Simulation summary

[HSE06 hybrid DFT] M'-lutetium orthotantalate (P2/c), under biaxial strain of -0.75% in the (010) plane (remark: doubtful: the result may have an error that comes from the set-up or the analysis): optical transition energy (median) = 10.70 eV
[optB86b-vdW] Rh4Zn3Sb (I4/mmm): electronic density of states near the Fermi level (within about 0.2 eV) = 0.220 states/eV per atom